Simulation summary

| formula | symmetry | case | method | result |
|---|---|---|---|---|
| cubic Ti₃ZnN | Pm3̄m | - | MS1 | DOS near EF (about ±0.2 eV) 0.654 states/eV per atom |
| tetragonal SiS2 | I-42d | +2.25% shear strain between [110] and [001] | PET-OMAD-S (machine-learned potential) | strain energy Es 1.072 meV per atom; shear stress component 0.696 GPa |